amorphous SiO2 with 4.1 OH per nm², band of the C-C stretch of CH bonded to two C and Hf (the higher in wavenumber of 2 such; 2 modes per cell) at the reacting site after the step O-H* + O-Hf(C5H5)(NMe2)2* → (O)2Hf(C5H5)(NMe2)* + HNMe2 (earlier: HfCp(NMe2)3 binds at O-H and loses NMe2 as HNMe2), 1.5 nm² cell by r2SCAN+rVV10 (remark: not checked against measurements; one small patch, and a learned potential made the glass; the product may have lower forms) -> infrared intensity (per cell, field normal to the surface) 0.0 km/mol
Si(001)-(2×1) slab with the remaining surface sites passivated by hydrogen, band of the wag of BH2 bonded to Ge and Si (mixed with the bend of SiH bonded to B and two Si; the higher in wavenumber of 2 such; one mode per cell) at the reacting site after the step BH3(g) → BH2* + H* (at the two atoms of one dimer (bare Si and bare Ge)), supercell cross-section 2.4 nm² by rev-vdW-DF2 (remark: not checked against measurements; the product may have lower forms) -> infrared intensity (per cell, field normal to the surface) 2.9 km/mol